film of HfO2(001) [P42/nmc] on LiAlGe(110) [F-43m], coincidence cell 2; r²SCAN+rVV10 with HSE06 band edges; barrier height for holes going from the film to the substrate -5.36 eV; barrier height for electrons going from the substrate to the film 0.616 eV
Pm-3n Nb3Au(100) on Pnma CaTiO3(010); r²SCAN+rVV10; minimum atom–atom distance between film and substrate 2.15 Å; dipole-induced potential shift at the interface 0.0306 eV
film of NbSb2(20-1) [C2/m] on TiN(100) [Fm-3m]; r²SCAN+rVV10; ideal work of separation 1.23 J m⁻²; minimum atom–atom distance between film and substrate 2.85 Å; junction contact potential 1.96 eV
film of ZnTe(110) [F-43m] on ZnGa2O4(110) [Fd-3m]; r²SCAN+rVV10; ideal work of separation 0.946 J m⁻²; minimum atom–atom distance between film and substrate 1.97 Å; dipole-induced potential shift at the interface -0.0987 eV